When SiBr4 adsorbed on Si-terminated NbSi2(10-12) is calculated with rev-vdW-DF2 (remark: this method missed its lab check on binding energies), the harmonic Gibbs free energy of adsorption at 10 Pa and 200 °C is 0.77 eV, the harmonic Gibbs free energy of adsorption at 10 Pa and 300 °C is 1.02 eV and the harmonic Gibbs free energy of adsorption at 10 Pa and 400 °C is 1.27 eV.

We ran r²SCAN+rVV10 on one CO2 molecule in densified glassy SiO2 (bottleneck geometry for a single cell: centre to nearest atom of the empty glass 1.95 Å, ring composition 9 Si and 9 O, shortest guest–glass separation C···O 2.35 Å) (remark: the glass is a bond-switching model) and found that its length of the jump through the saddle point is 4.3 Å, its maximum net displacement of a glass atom in the jump over the barrier is 0.7 Å, its diffusion barrier of that individual hop from its less stable site, with coarser settings is 0.57 eV and its activation energy for that single hop out of the deeper well (coarser computational settings) is 1.62 eV.

We ran r²SCAN on an O atom (bonded to 3 In and 1 Ga; 3.94 Å from the defect) at an O vacancy (charge 0; the missing O was bonded to 2 In and 2 Zn; nearest metals Zn at 1.7 Å, In at 1.9 Å, In at 2.1 Å, Zn at 2.6 Å and Zn at 3.2 Å) in non-crystalline InGaZnO4 formed by cooling at 270 kelvin per picosecond (remark: such values missed their lab check; a learned potential made the glass; the sign means little, as η is near 1) and found that its ¹⁷O quadrupole coupling constant (C_Q) is 3.11 MHz and its asymmetry parameter of the nuclear quadrupole interaction is 0.91.

When full-Heusler Ga2IrLi (r2SCAN-relaxed structure) is calculated with r²SCAN, the ⟨vF⟩ is 9.59 ×10⁵ m/s.

We ran rev-vdW-DF2 on trifluoroacetylacetone (enol) adsorbed on bare Rh(111) (coverage 1.01 per nm², intact) and found that its min. d(C–Rh), adsorbate C to surface Rh is 2.15 Å.

We ran HSE06 on r²SCAN geometries on an O atom (neighbours Zn at 1.95 Å (which has 4 O), Zn at 1.96 Å (4 O), Zn at 1.97 Å (4 O), In at 2.11 Å (6 O); 2.91 Å from the defect) at an O vacancy holding one H (charge +1; as H on metal; the missing O was bonded to 2 In and 2 Zn; nearest metals Zn at 1.8 Å, In at 2.2 Å, Zn at 2.6 Å, In at 3.1 Å and Ga at 3.1 Å) in amorphous In-Ga-Zn oxide (In:Ga:Zn = 3:1:1) (remark: such values missed their lab check; a learned potential made the glass) and found that its ¹⁷O quadrupole coupling constant (C_Q) is 3.01 MHz and its asymmetry parameter of the nuclear quadrupole interaction is 0.31.

We ran ωB97X-D3(BJ) on gaseous n-C3F7OCF=CF2 (name: perfluoro(propyl vinyl ether)) and found that its zero-point energy is 1.760 eV.

When wurtzite-type Al0.75Sc0.25N with magnesium substituted on 8.33% and hafnium on 8.33% of the cation sites (unstressed single-domain crystal, disorder represented by a single Al28Sc12Hf4Mg4N48 quasirandom cell) is calculated with r²SCAN (remark: not checked against measurements), the C11 is 295 GPa, the C12 is 143 GPa, the C13 is 130 GPa, the C33 is 194 GPa and the C44 is 100 GPa.

We ran r²SCAN+rVV10//rev-vdW-DF2 on the dissociation of adsorbed SiF3N(CH3)2 into adsorbed SiF2N(CH3)2 and F on the Co/Si-terminated CoSi(100) surface (remark: not checked against measurements; the slab's lower magnetic state isn't used) and found that its ΔE_rxn (species adsorbed separately) is -0.73 eV.

We ran transition-state theory on HSE06-D3(BJ)//r²SCAN+rVV10 on the reaction MoOCl4 → MoOCl3* + Cl* on Cu native-oxide surrogate, Cu2O(100) with 5.6 bridging OH per square nanometer (supercell area 1.43 nm², p_gas = 10 Pa) (remark: r2SCAN+rVV10 missed its lab check on sticking probabilities; a spin crossing wasn't calculated; an electron probably moves on adsorption; its electronic state is in doubt; the product can fall back, so it assumes a further step that takes 1 s) and found that its log10 of the net rate per site in s⁻¹ at 150 °C, ignoring competing reactions is -6.1, its log10 of the net rate per site in s⁻¹ at 250 °C, ignoring competing reactions is -4.9, its log10 of the net rate per site in s⁻¹ at 350 °C, ignoring competing reactions is -4.1 and its log10 of the net rate per site in s⁻¹ at 450 °C, ignoring competing reactions is -3.5.

When a 6-layer stack of WS2 in AbA BcB CaC AbA BcB CaC stacking (sites lettered from the bottom, anions in capitals) is calculated with r²SCAN+rVV10 (remark: not checked against measurements), the VBM at Γ relative to the vacuum level above is -5.408 eV, the layer-resolved VBM weight (layer 1, numbered bottom to top) is 0.00 %, the layer-resolved VBM weight (layer 2, numbered bottom to top) is 2 %, the layer-resolved VBM weight (layer 3, numbered bottom to top) is 11 %, the layer-resolved VBM weight (layer 4, numbered bottom to top) is 31 % and the layer-resolved VBM weight (layer 5, numbered bottom to top) is 41 %.

When the reaction [C4H7O2]* + Ru(tmm)(CO)3 → [C4H7O2]Ru(tmm)(CO)2* + CO (Ru(tmm)(CO)3 = tricarbonyl(trimethylenemethane)ruthenium) at a full inhibitor layer of butanoic acid (bound by nPrCOOH + NH2* → C4H7O2* + NH3; 4.3 per nm²), less one molecule per cell, on amorphous Si3N4 with 4.3 NH2 and 4.3 NH per nm² (1.16 nm² cell, gas at 10 Pa) is calculated with transition-state theory on r²SCAN+rVV10 (remark: not checked against measurements; an unconfirmed saddle; its edge-sharing tetrahedra may be unusually reactive; one patch of a glass that a learned potential made; the slab has a lower form; with estimated vibrations), the Arrhenius activation energy at 250 °C, relative to the adsorbed state is 2.16 eV, the log10 A (s⁻¹), reaction from the adsorbed state, 250 °C is 13.5, the log10 of the surface reaction rate constant relative to the adsorbed state, k in s⁻¹, T = 250 °C is -7.3, the log10(k_−1/s⁻¹) for the reverse step at 250 °C is 9.5 and the log10 of the reaction probability at 250 °C is -20.2.

We ran r²SCAN on one impact of a neutral 14.3 eV Xe atom on bare (111) face of Pt (polar angle of incidence 45°, impact parameters of 0.94 Å and 1.90 Å with respect to two first-layer Pt atoms, surface temperature 0 K, evaluated when the force on the projectile peaks) (remark: not checked against measurements; one trajectory, not a mean) and found that its relative potential energy (reference: substrate at rest, projectile far from the surface) is 5.11 eV.

When an O vacancy with added NH (charge +3; spin moment 1 μB; 1.0 Å into the amorphous In3GaZn2O8 from the interface; nearest its centre are H at 0.5 Å, N at 0.5 Å and O at 1.6 Å) in a stack of amorphous Al2O3/amorphous In3GaZn2O8 heterostructure is calculated with PBEsol on HSE06 geometries (remark: atoms' shifts narrowly missed their lab check; one small model of the interface; includes a wider rearrangement of the stack; atoms move off their sites), the defect-induced ΔEB(O 1s) (initial state, one atom 3.5 Å from the defect center, lower of 2 distinct values there) is 0.15 eV, the defect-induced O 1s core-level binding energy shift (initial-state approximation, single atom at 3.5 Å from the defect centre, higher-valued of 2 groups there) is 0.91 eV, the defect-induced initial-state ΔEB(Al 2p) for one atom at a distance of 3.5 Å from the defect center is 0.25 eV, the defect-induced initial-state ΔEB(Al 2p) for one atom at a distance of 3.6 Å from the defect center is -0.02 eV and the defect-induced initial-state ΔEB(In 3d) for one atom at a distance of 3.7 Å from the defect center is 1.16 eV.

We ran HISS on H_i in a-In-Zn-O (In:Zn = 1:5) (avg. over sites) (remark: a learned potential made the glass; leaves out levels buried in the valence band, so may be too shallow) and found that its filled Kohn-Sham defect level of H relative to the conduction band minimum (CBM) in the -1 charge state is -2.43 eV.

When an O atom (bonded to 3 In and 1 Zn at 2.02 to 2.34 Å) in amorphous mixed oxide of indium, gallium and zinc in the atomic proportions 3:2:1 (defect-free, melt-quenched sample 1) is calculated with r²SCAN (remark: such values missed their lab check; a learned potential made the glass), the ¹⁷O quadrupole coupling constant (C_Q) is 3.34 MHz and the asymmetry parameter of the nuclear quadrupole interaction is 0.28.

When the reaction Si-O + NH3 → Si-NH2 + H-O of one molecule with one Si-O bond in OSG (SiCOH) with one methyl group per three Si atoms (modeled as Si30C10O55H30) (single typical site: bond length 1.62 Å, Si under attack with 4 O neighbors, departing O with 2 Si neighbors and a bond angle of 137°) is calculated with r²SCAN on r²SCAN+rVV10 geometries (remark: the same calculation in r2SCAN+rVV10 missed its lab check on reaction energies; the glass is a bond-switching model), the energy of reaction from the separated gas molecule and glass, negative when energetically favored is 1.40 eV.

When a substitutional barium impurity at the silicon site in zinc blende Ge0.5Si0.5 is calculated with HSE06 (remark: a further charge may be stable; a charge may not be stable), the lower limit of the stable charge states is -2 e.

When the conversion of CH* + O* to OH* + C* on the Ir(111) slab is calculated with RPBE//rev-vdW-DF2, the E_act vs. separately adsorbed reactants is 1.95 eV.

We ran r²SCAN on the coincidence interface of Cu(111) with N-terminated wurtzite AlN(000-1) (periodic interface cell with 13:9 surface cells, 13.9° between the lattices, AlN strain -2.2% × -2.2%) (remark: this method missed its lab check; an idealized interface; the clean interface may be only metastable) and found that its W_adh is 3.29 J/m2 and its work of separation with each face keeping its interfacial atoms is 4.02 J/m2.

When BiPd (space group P6_3/mmc) (r2SCAN-relaxed structure) is calculated with HSE06 + Boltzmann transport with a constant mean free path (remark: not checked against measurements), the transverse orbital magnetoresistance Δρ/ρ at Bλ = 100 T nm (averaged over three axes) is 0.84 %, the transverse orbital magnetoresistance Δρ/ρ at Bλ = 1000 T nm (averaged over three axes) is 26 %, the ordinary (orbital) longitudinal magnetoresistance averaged over three axes at a field–mean-free-path product of 100 T nm is 0.40 % and the ordinary (orbital) longitudinal magnetoresistance averaged over three axes at a field–mean-free-path product of 1000 T nm is 12 %.

We ran PBEsol ΔSCF on r²SCAN+rVV10 geometries on a C atom (bonded to 3 H and Si, and to W of the surface) of intact adsorbed SiMe3(NHSiMe3) on W(110) (clean surface) (surface coverage 0.88 nm⁻²) (remark: its lab check passed, but had no case like this; at best metastable, as a reacted form is lower) and found that its BE(C 1s) relative to the Fermi edge with single-line experimental calibration is 283.98 eV.

We ran r²SCAN+rVV10 on zinc blende AlN with B on 4.17% of the cation sites (stress-free, one quasi-random Al46B2N48 cell) and found that its mean Bader net atomic charge on aluminum is 2.49 e, its mean Bader net atomic charge on boron is 2.18 e and its mean Bader net atomic charge on nitrogen is -2.48 e.

We ran r²SCAN on Ga on Cu's site in CuAl2 (space group I4/mcm) and found that its partial charge on gallium from Bader analysis is -1.63 e, its local magnetic moment on Ga is 0.0 μ_B, its relaxation volume is 6.9 Å3, its shortest Ga-Cu interatomic distance is 2.38 Å and its shortest Ga-Al interatomic distance is 2.66 Å.